Calculated properties

Formula; Space group; Case; Functional; Remark; Conduction-band effective mass [m0]
In2Al2AsSb3; Pmm2; +0.8% biaxial strain in the (100) plane; PBE; doubtful: the gap is so narrow that the bands may be inverted; 0.03
ScIn2AlO6; R3; uniaxial [0001] strain of +2%, laterally clamped; RPBE; -; 0.33
AlBN2; Pmc21; +2% uniaxial strain parallel to [100]; r2SCAN; doubtful; 0.66
KNaCl2; P-3m1; -; rev-vdW-DF2; -; 0.42
Sb2Te3; Pnma; -; PBE+D3(BJ); -; 0.20
trigonal Li2ZrF6; -; -; LDA; -; 3.84
alpha-Al2O3; R-3c; under biaxial strain of -1.2% in the (0001) plane; PBE; -; 0.38
CsScSeTe; Fmmm; -; PBEsol; -; 0.85